Calculated properties

trigonal Ti3VS3Se5 in P3m1
functional: GAM
remark: doubtful: the average over energy may be far from the value at the Fermi level itself, and can even change the other way
density of states within about 0.4 eV of the Fermi level: 0.463 states/eV per atom

tetragonal ZrSn2 in I41/amd, on the lattice of ZrIn2
functional: PBEsol
density of states within about 0.4 eV of the Fermi level: 0.595 states/eV per atom

orthorhombic Fe14AlSi in Cmmm
functional: PBEsol
density of states within about 0.4 eV of the Fermi level: 0.998 states/eV per atom
spin polarisation near the Fermi level: 14.00 %
shear modulus (Hill average): 99.29 GPa
Young's modulus (Hill average): 253.7 GPa
largest spin moment on one atom: 2.311 μB
Poisson's ratio (Hill average): 0.278

trigonal Ga6NSb5 in P3m1
functional: OFR2
density of states within about 0.4 eV of the Fermi level: 0.139 states/eV per atom

monoclinic Fe2Co5Ni5 in C2/m, +1% biaxial strain in the (010) plane
functional: HSE06
density of states within about 0.4 eV of the Fermi level: 0.283 states/eV per atom
spin polarisation near the Fermi level: -27.18 %
largest spin moment on one atom: 3.343 μB

rhombohedral MnHgTe2 in R-3m, spins up-up-down-down
functional: LDA
density of states within about 0.4 eV of the Fermi level: 0.636 states/eV per atom
largest spin moment on one atom: 2.846 μB

trigonal AcRuCoO6 in P312
functional: r2SCAN
density of states within about 0.4 eV of the Fermi level: 0.322 states/eV per atom
spin polarisation near the Fermi level: 92.23 %
largest spin moment on one atom: 1.666 μB

monoclinic Ti2AsPSe8 in C2/m, -3.6% biaxial strain in the (001) plane, other dimensions held
functional: r2SCAN+D3(BJ)
density of states within about 0.4 eV of the Fermi level: 0.312 states/eV per atom
energy relative to the unstrained cell: 18.38 meV/atom
mean in-plane stress, positive in tension: -4.032 GPa

orthorhombic RhNiAg2Al4 in Imm2
functional: r2SCAN
density of states within about 0.4 eV of the Fermi level: 0.298 states/eV per atom

orthorhombic Ru2In3Pb in Pmma
functional: HSE06
density of states within about 0.4 eV of the Fermi level: 0.441 states/eV per atom

orthorhombic Mn2Co5Si in Pbam
functional: PBEsol
remark: doubtful: it relaxed to a cell whose proportions differ from the given one's by over 8%
density of states within about 0.4 eV of the Fermi level: 1.105 states/eV per atom
spin polarisation near the Fermi level: 39.21 %
largest spin moment on one atom: 2.384 μB

tetragonal Mn8Co10NiPd in I4/mmm, at 2.5 GPa
functional: r2SCAN
density of states within about 0.4 eV of the Fermi level: 0.847 states/eV per atom
spin polarisation near the Fermi level: 27.65 %
largest spin moment on one atom: 2.993 μB

tetragonal Ti4Ir2Co4NiPtAl4 in I-42m
functional: r2SCAN
density of states within about 0.4 eV of the Fermi level: 0.331 states/eV per atom
spin polarisation near the Fermi level: 71.08 %
largest spin moment on one atom: 1.459 μB

orthorhombic Si2CGe in Cmm2
functional: r2SCAN
density of states within about 0.4 eV of the Fermi level: 0.044 states/eV per atom

trigonal Nb5TaC3N3 in P3m1
functional: EV93
density of states within about 0.4 eV of the Fermi level: 0.512 states/eV per atom

cubic Ag3AsO4 in P-43n, -3% biaxial strain in the (001) plane
functional: r2SCAN
density of states within about 0.4 eV of the Fermi level: 0.244 states/eV per atom
energy relative to the unstrained cell: 7.993 meV/atom
mean in-plane stress, positive in tension: -2.841 GPa

Sr2PdGa3 in P63/mmc
functional: r2SCAN
density of states within about 0.4 eV of the Fermi level: 0.416 states/eV per atom
energy relative to the P-6m2 structure: 57.45 meV/atom

trigonal Cr4ZrSe8 in P-3m1, +2.25% biaxial strain in the (0001) plane, other dimensions held
functional: PBEsol
density of states within about 0.4 eV of the Fermi level: 0.420 states/eV per atom
spin polarisation near the Fermi level: 60.42 %
largest spin moment on one atom: 2.816 μB
energy relative to the unstrained cell: 8.495 meV/atom
mean in-plane stress, positive in tension: 3.043 GPa

orthorhombic Cu2SnSeTe2 in Cmc21, on the lattice of Cu2GeSeTe2
functional: PBEsol
density of states within about 0.4 eV of the Fermi level: 0.271 states/eV per atom

IrCoNi2Al4 in Pmmm
functional: r2SCAN
remark: doubtful: the cells may be in different spin or electronic states, so their differences needn't come from the stated change
density of states within about 0.4 eV of the Fermi level: 0.324 states/eV per atom
energy relative to the Pmm2 order: -13.54 meV/atom

cubic Al3S4 in Fd-3m
functional: PBEsol
density of states within about 0.4 eV of the Fermi level: 0.240 states/eV per atom
energy relative to the C2/m structure: -16.16 meV/atom

hexagonal V5Ge3 in P63/mcm
functional: BEEF-vdW
density of states within about 0.4 eV of the Fermi level: 0.996 states/eV per atom
spin polarisation near the Fermi level: 3.07 %
largest spin moment on one atom: 0.331 μB

tetragonal Pd2AuMg in P42/mmc, +0.5% uniaxial strain along [110]
functional: r2SCAN
density of states within about 0.4 eV of the Fermi level: 0.275 states/eV per atom
energy relative to the unstrained cell: 0.120 meV/atom
uniaxial stress, positive in tension: 0.644 GPa

Zr8Ir5RhPd2 in Cm
functional: PBEsol
density of states within about 0.4 eV of the Fermi level: 0.688 states/eV per atom